First-principles data

r2SCAN molecular dynamics gives the recoil ejection of TiCl from the surface of chlorinated rutile TiO2(110), with 2.6 terminal Cl and 2.6 bridging Cl per nm² (whole TiCl group kicked along the outward surface normal, 5 Ti–O bonds to the surface, group's Ti atom 2.21 Å below the topmost atom, 1.15 nm² cell, 0 K) (remark: not checked against measurements) an outward translational energy of desorbed TiCl (estimated, 23.34 eV recoil) of 0.27 eV.

RPBE//rev-vdW-DF2 gives AlCl2F* dissociation to AlCl2* + F* on the (110) face of Al-terminated D0₂₃ (ZrAl3-type) ZrAl3 an activation barrier relative to the adsorbed reactant of 0.44 eV and a transition-state energy referenced to the vapour-phase reactant of -1.11 eV.

RPBE//r2SCAN+rVV10 gives the etch step (*O)2HfF2 + HF(g) → (*O)HfF3 + *OH (HF breaking the Hf-O back bond; once the site has reacted with 1 HF; Hf in place of the reacting Si atom; the site also has a dative bond to *OH) on α-cristobalite SiO2(101) slab terminated by 4.9 single Si–OH groups per nm² of surface (1.63 nm² surface cell) (remark: not checked against measurements; the path runs on past a lower adduct) a reaction energy from separated reactants to product of -0.12 eV.

HISS predicts that a Si dangling bond (backed by three Si) with added OH near the interface of Si2N2O on Si(001) (1.0 Å into the Si from interface 2) (remark: one site in one model; the site was built around H, so may be tight; a lower structure may be missing; its depth differs with its charge; not checked against measurements) has a passivation ΔE referenced to molecular O2 and H2, midgap Fermi level of Si, negative if exothermic of -4.10 eV and a passivation energy with H2O, releasing 1/2 H2 (negative if exothermic, Fermi level at Si midgap) of -1.34 eV.

DFT (r2SCAN) predicts that an O atom (bonded to 4 Zn; 2.80 Å from the defect) at an O vacancy holding two H (charge +2; as one H on metal and a hydroxyl; the missing O was bonded to 2 In and 2 Zn; nearest metals Zn at 1.9 Å, Zn at 1.9 Å, In at 2.6 Å, In at 2.9 Å and Zn at 3.3 Å) in amorphous oxide of In and Zn in the atomic ratio 1:5 (remark: not checked against measurements; a learned potential made the glass; without the cell's charged background, about 0.2 eV higher per unit of positive charge; with the core hole its sign may differ) has an initial-state O 1s binding energy relative to the average for oxygen in the defect-free film of -0.36 eV and a defect-induced initial-state shift in the O 1s binding energy of the same atom of -0.03 eV.

r2SCAN molecular dynamics gives one impact of a neutral 25 eV Ar atom on Si(111) bearing one H on each top Si atom, 5.2 per nm² of these then exchanged for Cl (polar angle 0°, aim 0.1 Å from highest Si, trajectory clearing H at 1.5 Å above the top by 0.10 Å and Si at the top by 0.10 Å, T_slab = 0 K, depth origin at the host's highest atom, positive downward) (remark: one trajectory, not a mean) a ΔE_pot at 35.1 fs of 8.90 eV, a ΔE_pot at 46.5 fs of 10.07 eV, a ΔE_pot at 110 fs of 15.12 eV, a ΔE_pot at 193.6 fs of 13.67 eV, a ΔE_pot at 268.4 fs of 11.42 eV and a ΔE_pot at 308 fs of 11.53 eV.

optB88-vdW//rev-vdW-DF2 gives the loss of one H atom from adsorbed PH3 to the Rh(100) surface, leaving PH2* and H* (remark: not checked against measurements) a reaction energy with each species adsorbed separately of -0.82 eV.

RPBE at r2SCAN's lattice predicts that a Li-for-Ga substitution (Li_Ga) in beta-Ga2O3 (C2/m) (q = -2, 6-coordinate Ga site, point group Cs) has a ⟨d(Li–O)⟩ over 3 O neighbors of the defect Li of 2.000 Å.

rev-vdW-DF2 gives CHOH adsorbed on Ru(0001) precovered with 1,5-cyclooctadiene at 1.3 molecules per nm² (1.59 nm² cell, cod: 1,5-cyclooctadiene) (remark: an adsorbed state may be short-lived) a smallest bond length between C of the adsorbate and Ru of the surface of 2.06 Å, a smallest bond length between O of the adsorbate and Ru of the surface of 2.24 Å, an internal C-H bond length of the adsorbate of 1.10 Å, an internal C-O bond length of the adsorbate of 1.49 Å and an internal O-H bond length of the adsorbate of 0.98 Å.

LAK on r2SCAN geometries predicts that a Ga atom (bonded to 5 O; 2.92 Å from the defect) at interstitial H (charge -1; as a hydroxyl; nearest metals Ga at 2.3 Å, Ga at 2.5 Å, Ga at 2.5 Å, Ga at 2.9 Å and In at 3.3 Å) in a-In–Ga–Zn–O with cation ratio In:Ga:Zn = 1:4:1 (remark: such values missed their lab check; a learned potential made the glass; metals trap two of the electrons, and in HSE06 such forms are almost never as stable as charge +1; includes a lasting rearrangement of the glass) has a gallium-71 quadrupolar coupling C_Q of -20.2 MHz.

HISS + transition-state theory with a kT/h prefactor predicts that a regular oxygen atom near the interface of GeO2 on germanium(001) (0.8 Å into the Ge from interface 2, total charge +1, reaction: H in a bond of the channel → H on the interface's O) (remark: one path at one site in one model; the bonds that change differ from those named; not checked against measurements) has a log₁₀ of the forward reaction rate (s⁻¹) including zero-point energy at 125 °C of -3.2, a log₁₀ of the forward reaction rate (s⁻¹) including zero-point energy at 400 °C of 3.6, a log10 of the ZPE-corrected reverse rate constant in s⁻¹ at 125 °C of -15.4 and a log10 of the ZPE-corrected reverse rate constant in s⁻¹ at 400 °C of -3.6.

harmonic transition-state theory on rev-vdW-DF2 predicts that the reaction AlH3(N(CH3)3)* → AlH2(N(CH3)3)* + H* on Al-terminated θ-CuAl2(001) precovered with 6.2 I per nm² (surface cell area 1.46 nm²) (remark: this method missed its lab check on clean surfaces' barriers; the layer rearranges into a higher form than its reference, and a lower one may exist; may be too fast, as any rise to the separated fragments isn't counted) has a log10 of the rate constant of the forward reaction in s⁻¹ at 200 °C of 7.3, a log10 of the rate constant of the forward reaction in s⁻¹ at 300 °C of 8.3 and a log10 of the rate constant of the forward reaction in s⁻¹ at 400 °C of 9.0.

PBEsol ΔSCF on r2SCAN+rVV10 geometries gives an N atom (in C10H28N5Ta; bonded to 2 C and Ta; N-C 1.45 to 1.46 Å, N-Ta 2.01 Å; one of 3 alike) of reacted Ta(NMe2)5 (split into C10H28N5Ta (on Ir and O) and 2 × H (on Ir)) on 0.25 ML O(fcc)/Ir(111)-(2×2) (0.98 nm⁻² coverage) (remark: not checked against measurements; other products may be lower) a core-level N 1s binding-energy shift (relative to N bonded to 2 C and Ta in gaseous Ta(NMe2)5, a mean over 5 such atoms, after adding the adsorbate-free surface's work function) of 0.63 eV.

DFT (PBEsol) gives a single Mo adatom on bare hexagonal La2O3(0001) (unreacted with the surface) (remark: the same calculation in r2SCAN+rVV10 missed its lab check) an energy released on adsorbing a free atom from vacuum (positive if exothermic) of 1.14 eV.

r2SCAN+rVV10 gives monoclinic (P21/c) HfO2 with Ho on 6.25% of the cation sites and compensating vacancies on 1.56% of the O sites (stress-free, one quasi-random Hf30Ho2O63 cell) a CN_eff(Ho) of 6.8, a d_mean(Ho), bond length of 2.264 Å, a CN_eff(Hf) of 6.6, a d_mean(Hf), bond length of 2.123 Å, a CN_eff(O) of 3.4 and a d_mean(O), bond length of 2.129 Å.

DFT (PBEsol) predicts that randomly placed Rh atoms on Ni sites in NiSi (Pnma) (3.1 per 100 lattice sites, or 6% of the Ni sites) has a D_calc of 6.21 g/cm^3 and a ΔV/V0 vs. the defect-free crystal with equal site count (uncertainty ≥ 0.5 percentage points) of 1.2 %.